First-principles data

The (0 0 1) face of AcNbO4 [I-4] was studied in r2SCAN+rVV10, where its surface energy γ equals 0.82 J m-2. MnNi [I41/amd] was studied in DFT-r2SCAN, where its incompressibility equals 147 GPa. MgAl4As4S [R3m] was studied in DFT-r2SCAN, where its magnetic moment equals 0.00 Bohr magnetons per atom. Within r2SCAN+rVV10, the (10-10) face of Zr2N2Te [P63/mmc] is found to have an E_vac − E_F of 4.50 eV. BaLaMg4Cu18 [P-6m2] (compare: mixture) was studied in LDA against the same mixture relaxed again, where its formation energy with respect to competing phases (LDA) equals 14 meV per atom. RbLiSc2O4 [P63/mmc] was studied in DFT-HSE06, where its theoretical direct gap E_g^dir equals 5.92 eV. HgAl2S4 [P-42c] was studied in r2SCAN+rVV10, where its theoretical bandgap energy equals 2.11 eV. CaSi2B2O8 [Pnma] was studied in DD-RSH-CAM, where its theoretical excess of the smallest direct bandgap over the fundamental bandgap at the DD-RSH-CAM level equals 0.00 eV.